Calculated properties

## AuScMo2N4 (space group R-3m, no. 166)
a learned potential, on a structure that the potential relaxed and DFT didn't results
volume by a learned potential, on a structure that it relaxed and DFT didn't: 11.06 Å³ per atom
formation energy by a learned potential, on a structure that it relaxed and DFT didn't: -0.671 eV per atom
energy above rivals by a learned potential, on a structure that it relaxed and DFT didn't: 113 meV per atom

## pyrochlore Lu2Ge2O7, Ru in an interstitial position (Ru(i))
the study of a defect (r²SCAN, against HSE06's band edges) results
defect's formation energy in mid-gap, under the growth that favours it: 5.68 eV
mid-gap cost of interstitial Ru from its element: 5.68 eV

## HfAs2 (space group Pnma)
r2SCAN results
bulk modulus: 122 GPa

## Co2CuTe (space group P-3m1)
r2SCAN results
computed band gap: 0.00 eV

## BaC2 (space group P3121, no. 152)
a search for surface states (r²SCAN) results
computed reach of empty surface states into the gap: 0.00 eV
computed reach of filled surface states into the gap: 0.22 eV
computed part of the gap that surface states fill: 0.22 eV

## ScSe (space group P63/mmc), (10-10) surface
r2SCAN results
remark: on (10−10), with the saddle 0.13 eV below the gas
barrier to splitting gaseous NH3 in r2SCAN: 0.00 eV

## La3TaSe3S4 (space group P63, no. 173), Ca at the La position (CaLa)
the study of a defect (r²SCAN, against HSE06's band edges, with one trapped carrier's self-interaction removed) results
defect's formation energy in mid-gap, under the growth that favours it: 0.79 eV

## KNi4Sc16Ge4Te16 (space group P-6m2)
r²SCAN+rVV10 results
energy above competing phases: 35 meV/atom
states at Fermi level: 0.28 per eV per atom

## Hf2W3Re (space group R-3m, no. 166), (10-14) surface plane
r2SCAN results
surface energy: 3.34 J/m²

## RbCd18Zn17Se35Cl (space group Pm)
HSEsol results
formation energy: -0.79 eV per atom

## Pt4CuAg3 (space group P2/m, no. 10)
r²SCAN+rVV10 results
shear modulus: 65 GPa
Young's modulus: 177 GPa

## Mg3Rh2Cu2CdSb4 (space group Pm, no. 6), (101) surface plane
r2SCAN results
remark: on the Sb side of (101), next to Rh
energy of H2's fragments side by side in r2SCAN: 0.10 eV

## Ta2NbW5Os (space group C2/m, no. 12), (601) surface plane
r2SCAN results
work function: 4.44 eV

## TlAlO2 (space group Pna21)
r2SCAN results
computed band gap: 3.07 eV

## Cu7Ga8Se16 (space group P-4, no. 81), (100) surface plane
r2SCAN results
adsorption energy of whole H2O in r2SCAN: -0.89 eV

## GeS (space group P21/m)
r²SCAN+rVV10 results
shear modulus: 28 GPa
Young's modulus: 66 GPa